Simulation summary

monoclinic Sn2Mo2Se7S [Pm] by MACE-MPA-0 (machine-learned potential) (remark: doubtful: it includes the strain energy of another functional's geometry) → SnMoSe4–SnMoS4 mixing energy (P21/m endmembers as reference) 18.12 meV/atom